Calculated properties

Crystal; Symmetry; Theory; Bulk modulus [GPa]
Mo4HfC5; R-3m, no. 166; PBEsol; 345